First-principles data

amorphous InGaZnO4 of low density (5.24 g/cm³), O atom (bonded to 2 In and 2 Zn; 3.10 Å from the defect) at interstitial H (charge -1; as H on metal; nearest metals In at 1.8 Å, In at 1.9 Å, Zn at 2.8 Å, Zn at 3.0 Å and Zn at 3.3 Å) by HSE06 on r2SCAN geometries (remark: such values missed their lab check; a learned potential made the glass; usually not the lowest form at this charge; includes a lasting rearrangement of the glass) => ¹⁷O NMR quadrupolar coupling parameter C_Q -3.29 MHz
a-InGaZnO (In:Ga:Zn = 2:1:1), O atom (bonded to 3 In and 1 Ga; 3.40 Å from the defect) at an O vacancy holding one H (charge +1; as H on metal; the missing O was bonded to 3 In and 1 Zn; nearest metals In at 1.9 Å, In at 2.2 Å, In at 2.3 Å, Ga at 3.5 Å and Zn at 3.5 Å) by HSE06 on r2SCAN geometries (remark: such values missed their lab check; a learned potential made the glass; includes a lasting rearrangement of the glass) => ¹⁷O NMR quadrupolar coupling parameter C_Q -2.75 MHz
a-InGaZnO (In:Ga:Zn = 1:1:2), O atom (bonded to 1 In and 2 Zn; 2.59 Å from the defect) at interstitial H (charge -1; as H on metal; nearest metals Zn at 1.7 Å, Zn at 1.9 Å, In at 2.2 Å, Zn at 2.7 Å and Ga at 3.5 Å) by LAK on r2SCAN geometries (remark: such values missed their lab check; a learned potential made the glass; usually not the lowest form at this charge; the sign means little, as η is near 1) => ¹⁷O NMR quadrupolar coupling parameter C_Q 3.75 MHz
a-InGaZnO (In:Ga:Zn = 4:2:3), O atom (bonded to 2 In and 2 Zn at 1.97 to 2.15 Å), melt-quench model no. 6, without defects by LAK on r2SCAN geometries (remark: such values missed their lab check; a learned potential made the glass) => ¹⁷O NMR quadrupolar coupling parameter C_Q 1.55 MHz